Within RPBE//r2SCAN+rVV10, a neutral Te atom on Ge's site in Ge(001) surface with a 2×1 surface unit cell and Cl termination (1.28 nm² supercell) (remark: r2SCAN+rVV10 missed its lab check) is found to have a layer-9-to-top-layer segregation energy, negative values favour segregation of -1.09 eV, an E_seg, 9th → 2nd layer (negative if favorable) of -0.95 eV, an E(layer 3, between dimer rows) − E(layer 9) of -0.23 eV, an E(layer 4, between dimer rows) − E(layer 9) of -0.30 eV, a segregation energy to the 4th atomic layer from the 9th, under a dimer row (negative = energetically favored) of -0.03 eV and an energy change on moving the atom from the ninth to the sixth layer of -0.07 eV.
A neutral Al atom on C's site in bare diamond(001) (2×1) surface (1.01 nm² supercell) was studied in r2SCAN+rVV10 (remark: this method missed its lab check; its electronic state is in doubt), where its layer-9-to-top-layer segregation energy, negative values favour segregation equals -6.39 eV, its E(layer 3, between dimer rows) − E(layer 9) equals -2.76 eV and its energy change on moving the atom from the ninth to the sixth layer equals -0.19 eV.